Task: estimate the r²SCAN+rVV10 result for the reaction Si-OH + HBr → Si-Br + H2O of one molecule with one Si-OH bond in OH-containing amorphous SiO2 (OH/Si molar ratio 1/6, cell composition Si36O75H6) (for a representative 1.61 Å bond between the Si under attack (bound to 4 O) and the leaving-group O (bound to 1 H and 1 Si, bond angle 120°)) (remark: the glass is a bond-switching model; rough, as the saddle's unstable mode wasn't resolved; leaves out any barrier to the bond's final parting).
Answer: ZPE correction to the TS energy (relative to the gas-phase molecule and the empty glass) 0.09 eV